tetragonal Pd₂AuIn (space group I4/mmm) by DFT-PBEsol -> line resistivity at 8 nm linewidth and 300 K (square cross-section) 14.3 μΩ·cm
monoclinic KVWO₆ (space group Cc) by DFT-PBEsol -> calculated density 4.67 g/cc
hexagonal Zr₆RuAs₂ (space group P-62m) by a learned potential, at 300 K with vibrations, on a structure that the potential relaxed and DFT didn't -> MLIP atomic volume at 300 K with phonon contributions 19.70 Å3/atom
hexagonal Li₂MgPt₄Zn (space group P-6m2) by DFT-r2SCAN -> volume 14.5 Å3/atom
YI3 (space group Cmcm) by r2SCAN+rVV10 -> computed electronic band gap 2.02 eV
Ho2CrO6 (space group P21/m) by DFT-r2SCAN -> volume 13.1 Å3/atom
monoclinic HgCd(CO₃)₂ (space group P2) by DFT-r2SCAN -> calculated density 5.96 g/cc, energy above the lowest-energy combination of other phases 22 meV per atom, atomization energy per atom 4.62 eV atom⁻¹
tetragonal Hf₂Si (space group I4/mcm) by r2SCAN, from the Fermi surface -> average plasma frequency ω_p 3.52 eV
orthorhombic TaVH₃ (space group Cmme), compare: mixture by DFT-PBE -> equilibrium volume V_0 (GGA-PBE) 8.05 Å3/atom, PBE formation energy -0.130 eV atom⁻¹, largest atom-resolved magnetic moment from GGA-PBE 0.00 Bohr magnetons
Na4MgCr3O12 (space group C2/c) by DFT-r2SCAN -> calculated density 2.96 g/cc, energy above the lowest-energy combination of other phases 17 meV per atom, atomization energy per atom 4.64 eV atom⁻¹
Pb(OH)2 (space group Fdd2) by r2SCAN+rVV10 -> energy above the lowest-energy combination of other phases 37 meV per atom
YPd2Be2 (space group P4/mmm) by DFT-r2SCAN -> volume 15.1 Å3/atom
orthorhombic RbHgAuSe₂ (space group Pccm) by r2SCAN+rVV10 -> electron DOS mass 0.44 m₀, m*_e along the lightest axis 0.41 m₀, largest principal value of the conduction-band effective mass tensor 0.55 m₀, energy separation to the next conduction band at the CBM 0.52 eV, hole density-of-states effective mass 1.84 m₀, minimum eigenvalue of the hole effective-mass tensor 0.83 m₀
orthorhombic Cs₂Na₃(CN₂)₂(N₃) (space group Fmm2) by DFT-r2SCAN -> magnetization M 0.00 Bohr magnetons per atom
hexagonal Mg₂Al (space group P-62m) by DFT-r2SCAN -> magnetization M 0.00 Bohr magnetons per atom
monoclinic NaGaS₂ (space group C2/c) by a learned potential, harmonic, on a structure that the potential relaxed and DFT didn't -> lowest zone-center optical phonon frequency (MLIP, imaginary shown as negative) -48 cm-1, maximum phonon frequency at Γ from a machine-learned interatomic potential (no NAC) 414 cm-1, lowest phonon frequency at cell-doubling wavevectors from a machine-learning potential (negative if imaginary) -48 cm-1, most negative phonon frequency (MLIP, 0 if no imaginary modes) -48 cm-1, highest phonon frequency from a machine-learned interatomic potential 423 cm-1
orthorhombic SiNBr (space group Pca2₁) by DFT-HSE06 -> computed direct band gap 5.76 eV
tetragonal ZrTi₂O₆ (space group P4₂/mnm) by DFT-r2SCAN -> calculated density 4.67 g/cc, atomization energy per atom 6.98 eV atom⁻¹ [observed: ZrTi2O6 (srilankite, Pbcn): density = 4.77 g/cm³]
hexagonal KNbO₂ (space group P6₃/mmc) by DFT-r2SCAN -> volume 12.6 Å3/atom
monoclinic Sn₂I₃Br (space group P2₁/m) by r2SCAN+rVV10 -> calculated density 5.12 g/cc, energy above the lowest-energy combination of other phases 23 meV per atom, atomization energy per atom 2.71 eV atom⁻¹
Ba2HfS4 (space group I4/mmm) by r2SCAN+rVV10 -> computed Kane energy at the minimum direct band gap 0.00 eV
trigonal PbGeTa₂S₄ (space group P-3m1) by DFT-r2SCAN -> heat of formation -0.89 eV atom⁻¹
double perovskite Ca₂AlNbO₆ by DFT-HSE06 -> computed direct band gap 5.17 eV
tetragonal RbKO (space group P4/nmm) by DFT-r2SCAN -> calculated density 3.51 g/cc, atomization energy per atom 2.57 eV atom⁻¹